As measured, MgZn (phase not stated) has a resistivity of 35.088 μΩ cm (polycrystal, 313 K, electrical conductivity, deformed sample). Calculations on MgZn [Cmmm] with DFT-PBEsol yield a phonon-limited resistivity at 300 K of 7.9 μΩ cm.

Calculations on GaPd₂La [#194] with DFT-PBEsol yield a phonon-limited resistivity at 300 K of 20.3 μΩ cm.

With DFT-r2SCAN, we obtain for MgCu5 [P-62m] a phonon-limited resistivity at 300 K of 3.8 μΩ cm.

Calculations on IrMoZrHf [#216] with DFT-r2SCAN yield a phonon-limited resistivity at 300 K of 16.8 μΩ cm.